formula; space group; case; method; result
Co₂HoSi₂; I4/mmm, No. 139; -; r²SCAN; "DOS within ~0.2 eV of EF 0.690 states/eV per atom; electron spin polarization in an energy window around EF -27.91 %; max. atomic spin moment ms 3.999 Bohr magnetons"
V2NAs; P63/mmc; -; OFR2; DOS within ~0.2 eV of EF 0.794 states/eV per atom
AuNb₄ (001); C2/m, No. 12; 21.7-Å-thick slab; HSEsol; DOS within ~0.2 eV of EF 0.689 states/eV per atom
MnTa₂W (110); Fm3̄m, No. 225; 6.6-Å-thick slab; HSE06; "DOS within ~0.2 eV of EF 0.610 states/eV per atom; electron spin polarization in an energy window around EF -34.67 %; max. atomic spin moment ms 3.846 Bohr magnetons"
CoGa₅Ir₆ (001); Immm, No. 71; 12.7-Å-thick slab; LDA; "DOS within ~0.2 eV of EF 0.819 states/eV per atom; electron spin polarization in an energy window around EF -29.63 %; max. atomic spin moment ms 1.377 Bohr magnetons"
Au₂NiZn₃ (101); P4/mmm, No. 123; 8.6-Å-thick slab; r2SCAN+rVV10; DOS within ~0.2 eV of EF 0.291 states/eV per atom
NPtZr₃ (110); Cmcm, No. 63; 12.8-Å-thick slab; optPBE-vdW; DOS within ~0.2 eV of EF 0.712 states/eV per atom
Fe₅Ni₃PdPt; Amm2, No. 38; -; PBEsol; "DOS within ~0.2 eV of EF 0.622 states/eV per atom; electron spin polarization in an energy window around EF -39.28 %; shear modulus (VRH average) 101.1 GPa; VRH Young's modulus 261.6 GPa; max. atomic spin moment ms 2.816 Bohr magnetons; Poisson's ratio νH in the Hill approximation 0.294"